At the r2SCAN+rVV10 level, Bi₂₄MoSb₇Te₄₈ in Cm, no. 8 shows a shear modulus G of 7 GPa and a Young's modulus E of 20 GPa. At the r2SCAN level, CaNi₄Zn in P6̄m2, no. 187 shows a shear modulus G of 63 GPa and a Young's modulus E of 161 GPa. At the r2SCAN level, Co8N in Fm-3m shows a shear modulus G of 100 GPa and a Young's modulus E of 261 GPa. According to r2SCAN+rVV10, AgHg24Zn7Se32 in I-42m has a shear modulus G of 13 GPa and a Young's modulus E of 37 GPa. At the r2SCAN+U level, Mn₅O₁₂V₄ in C2/c, no. 15 shows a shear modulus G of 56 GPa and a Young's modulus E of 151 GPa. At the r2SCAN+rVV10 level, As₄CdGe₂Mg in I4̄, no. 82 shows a shear modulus G of 30 GPa and a Young's modulus E of 77 GPa. According to r2SCAN+rVV10, MgSe₃Zn₂ in Cc, no. 9 has a shear modulus G of 24 GPa and a Young's modulus E of 64 GPa. According to r2SCAN+rVV10, Br₈Ca₃In₂ in C2/m, no. 12 has a shear modulus G of 4 GPa and a Young's modulus E of 11 GPa. According to r2SCAN+rVV10, silicon(IV) selenide in Fdd2, no. 43 has a shear modulus G of 15 GPa and a Young's modulus E of 36 GPa. At the r2SCAN+rVV10 level, Ga₄HgSb₄Te in R3m, no. 160 shows a shear modulus G of 29 GPa and a Young's modulus E of 74 GPa. According to r2SCAN, AgAsCdO₄ in Fdd2, no. 43 has a shear modulus G of 25 GPa and a Young's modulus E of 70 GPa. At the r2SCAN level, SbSc₄Te₃ in I4/mmm, no. 139 shows a shear modulus G of 36 GPa and a Young's modulus E of 91 GPa.